Computed values

According to r2SCAN+rVV10, Li4SrP2 [No. 166] has a mass per unit volume of 2.38 g/cm^3, an energy relative to the most stable decomposition products of -13 meV per atom and a cohesive energy (E_coh) of 3.18 eV atom⁻¹.

At the r²SCAN level, Pd6Tl2B [No. 225] shows a mass per unit volume of 12.47 g/cm^3, an energy relative to the most stable decomposition products of -45 meV per atom, a cohesive energy (E_coh) of 4.20 eV atom⁻¹ and a N(EF) of 0.41 per eV per atom.

Experimentally, CuCl (F-43m) has a cohesive energy of 596 kJ/mol (heats of formation). Experimentally, CuCl (cubic, F-43m) has a density of 4.14 g/cm³ (298 K). At the r²SCAN level, CuCl [No. 87] shows a mass per unit volume of 3.57 g/cm^3, an energy relative to the most stable decomposition products of 88 meV per atom and a cohesive energy (E_coh) of 3.11 eV atom⁻¹.

At the r2SCAN+rVV10 level, KTa2S4 [No. 25] shows a mass per unit volume of 5.69 g/cm^3, a cohesive energy (E_coh) of 5.67 eV atom⁻¹ and a N(EF) of 0.31 per eV per atom.

At the PBEsol level, Sc4AgC2I [No. 187] shows a mass per unit volume of 5.25 g/cm^3 and a N(EF) of 0.61 per eV per atom.

According to r²SCAN, NaIrSi [No. 198] has a mass per unit volume of 6.42 g/cm^3, an energy relative to the most stable decomposition products of 379 meV per atom, a cohesive energy (E_coh) of 4.47 eV atom⁻¹ and a N(EF) of 0.30 per eV per atom.

At the LDA level, CsMgBr3 [No. 194] shows a mass per unit volume of 4.45 g/cm^3.

According to r2SCAN+rVV10, Al3AsSe3 [No. 38] has a mass per unit volume of 3.87 g/cm^3 and a cohesive energy (E_coh) of 4.07 eV atom⁻¹.

In the lab, Nb2O5 (phase not stated) shows a density of 4.47 g/cm³ and a cohesive energy of 6.85 eV per atom (atomization enthalpy at 298 K, from measured heats, thermochemical cycle). According to r²SCAN, Nb2O5 [No. 5] has a mass per unit volume of 4.44 g/cm^3, an energy relative to the most stable decomposition products of 10 meV per atom and a cohesive energy (E_coh) of 6.75 eV atom⁻¹.

According to r2SCAN+rVV10, PdPt2Bi2Te2 [No. 160] has a mass per unit volume of 11.44 g/cm^3, an energy relative to the most stable decomposition products of 67 meV per atom, a cohesive energy (E_coh) of 4.11 eV atom⁻¹ and a N(EF) of 0.40 per eV per atom.

At the r²SCAN level, Li2BiSe2Br [R3m] shows a mass per unit volume of 4.87 g/cm^3, an energy relative to the most stable decomposition products of 6 meV per atom and a cohesive energy (E_coh) of 3.09 eV atom⁻¹.

According to r²SCAN, TaVO5 [No. 62] has a mass per unit volume of 4.50 g/cm^3, an energy relative to the most stable decomposition products of -39 meV per atom and a cohesive energy (E_coh) of 6.67 eV atom⁻¹.